Simulation summary

[HSE06] Al₃PAs₂ (P3m1), -1.2% biaxial strain in the (0001) plane: calculated electronic band gap = 2.03 eV
[MACE-MPA-0 (machine-learned potential)] Ir₅Y (P6/mmm): shear modulus (VRH average) = 84.23 GPa, VRH-averaged elastic modulus E = 226.1 GPa, elastic stiffness constant C11 = 329.0 GPa, elastic stiffness constant C12 = 193.6 GPa, elastic stiffness constant C13 = 164.9 GPa, elastic stiffness constant C33 = 460.8 GPa
[PBE] AuCr₂ (I4/mmm), on the lattice of Cr2Tl: average DOS within approximately ±0.2 eV of the Fermi level = 1.330 states/eV per atom, ⟨vF⟩ = 2.553 10⁵ m/s
[PBEsol] MoSiC₂ (P4̄m2): average DOS within approximately ±0.2 eV of the Fermi level = 0.667 states/eV per atom, ⟨vF⟩ = 3.919 10⁵ m/s